{"formula": "orthorhombic Hf0.5Zr0.5O2(100) on amorphous SiO2", "case": "O vacancy (charge -2; 1.8 Å into the orthorhombic Hf0.5Zr0.5O2 from the interface; nearest its centre are Zr at 1.8 Å, Hf at 1.8 Å and Zr at 2.1 Å) in a stack", "xc": "PBEsol on HSE06 geometries", "remark": "atoms' shifts narrowly missed their lab check; one small model of the interface; the alloy is an ordered stand-in", "initial-state Zr 3d binding-energy shift caused by the defect (one atom 1.8 Å from the defect's centre) [eV]": -0.77, "initial-state Hf 4f binding-energy shift caused by the defect (one atom 1.8 Å from the defect's centre) [eV]": -0.86, "initial-state Zr 3d binding-energy shift caused by the defect (one atom 2.1 Å from the defect's centre) [eV]": -1.26, "initial-state O 1s binding-energy shift caused by the defect (one atom 2.5 Å from the defect's centre, the lower in value of 2 sorts there) [eV]": -0.23, "initial-state O 1s binding-energy shift caused by the defect (one atom 2.5 Å from the defect's centre, the higher in value of 2 sorts there) [eV]": 0.02, "initial-state O 1s binding-energy shift caused by the defect (one atom 2.6 Å from the defect's centre) [eV]": -0.10}